First-principles data

With r²SCAN+rVV10, we obtain for C20H15NS (space group P2_1, #4) an electrons per atom (filled shells, C 2p) of 2.8, a band centre from the valence band top (filled shells, C 2p) of -5.29 eV, an electrons per atom (filled shells, H 1s) of 0.7, a band centre from the valence band top (filled shells, H 1s) of -6.68 eV, an electrons per atom (filled shells, N 2p) of 3.5 and a band centre from the valence band top (filled shells, N 2p) of -6.67 eV. With DFT (r2SCAN), we obtain for PtGaSi (space group P4/nmm, #129) an electrons per atom (filled shells, Si 3p) of 2.6 and a band centre from the Fermi level (filled shells, Si 3p) of -4.68 eV. Calculations on CaHf(AsO4)2 (space group C2/m, #12) with DFT (r2SCAN) yield an electrons per atom (filled shells, Hf 5d) of 1.6, a band centre from the valence band top (filled shells, Hf 5d) of -3.88 eV, an electrons per atom (filled shells, As 4s) of 0.5, a band centre from the valence band top (filled shells, As 4s) of -8.52 eV, an electrons per atom (filled shells, As 4p) of 1.2 and a band centre from the valence band top (filled shells, As 4p) of -4.84 eV. Calculations on CaSnSb (space group P4/nmm, #129) with r²SCAN+rVV10 yield an electrons per atom (filled shells, Sn 5s) of 1.6, a band centre from the Fermi level (filled shells, Sn 5s) of -7.16 eV, an electrons per atom (filled shells, Sn 5p) of 2.6, an electrons per atom (filled shells, Sb 5s) of 1.7, a band centre from the Fermi level (filled shells, Sb 5s) of -8.95 eV and an electrons per atom (filled shells, Sb 5p) of 4.4.